DFT results

monoclinic YAu6Al (C2/m) by HSE06 → mean density of states in a window of roughly ±0.4 eV centred on E_F 0.247 states/eV per atom